{"formula": "GaIn2P2Sb", "sg": "I-4m2, no. 119", "case": "(100) facet, thickness t = 8.4 Å", "xc": "DFT (PBEsol)", "electron affinity [eV]": 4.1}
{"formula": "BaCaZnAs2", "sg": "Cmc21", "case": "(110) surface, 4.2 Å film", "xc": "TM", "electron affinity [eV]": 1.9}
{"formula": "LaOPZn", "sg": "P4/nmm, no. 129", "case": "(100) facet, thickness t = 8.0 Å", "xc": "N12-SX", "electron affinity [eV]": 2.0}
{"formula": "AsIn3S3", "sg": "Cm, no. 8", "case": "(010) facet, thickness t = 4.0 Å", "xc": "r2SCAN meta-GGA", "remark": "doubtful", "electron affinity [eV]": 4.2}
{"formula": "InNbO4", "sg": "P2/c", "case": "(001) surface, 10.3 Å film", "xc": "r2SCAN meta-GGA", "electron affinity [eV]": 3.8}
{"formula": "MgSSe2Zn2", "sg": "I-4m2, no. 119", "case": "(100) facet, thickness t = 9.9 Å", "xc": "DFT-LDA", "electron affinity [eV]": 4.1}
{"formula": "GaInS2", "sg": "Cm, no. 8", "case": "sheet, N = 2 layers", "xc": "mBEEF", "remark": "doubtful", "electron affinity [eV]": 3.6}
{"formula": "Al2Mg2Se3Te2", "sg": "P-3m1, no. 164", "case": "sheet, N = 2 layers", "xc": "r2SCAN+D4", "electron affinity [eV]": 3.1}
{"formula": "cobaltite (AsCoS)", "case": "(010) facet, thickness t = 5.5 Å", "xc": "r2SCAN+rVV10", "electron affinity [eV]": 4.7}
{"formula": "HgK2Te2", "sg": "C2/m, no. 12", "case": "(010) facet, thickness t = 10.6 Å", "xc": "r2SCAN+D3(BJ)-ATM", "electron affinity [eV]": 2.7}
{"formula": "O3TiZn", "sg": "P-1, no. 2", "case": "(001) facet, thickness t = 10.0 Å", "xc": "TM", "electron affinity [eV]": 4.2}
{"formula": "Zn2SeTe", "sg": "Cm", "case": "(010) surface, 10.4 Å film", "xc": "HISS", "electron affinity [eV]": 3.3}
{"formula": "Br3K2Tl", "sg": "Immm, no. 71", "case": "(010) facet, thickness t = 9.8 Å", "xc": "DFT (PBEsol)", "electron affinity [eV]": 1.8}
{"formula": "Cu2O3", "sg": "Fdd2, no. 43", "case": "(010) facet, thickness t = 8.9 Å", "xc": "r2SCAN meta-GGA", "electron affinity [eV]": 6.7}
{"formula": "BrLi", "case": "(11-20) film, ~8 Å thick, outermost Br replaced by I", "xc": "MS2", "electron affinity [eV]": 1.7}
{"formula": "KNa2P", "case": "(110) film, film thickness ~8 Å, plane indexed on the ordered lattice", "xc": "HSE06 hybrid DFT", "electron affinity [eV]": 2.6}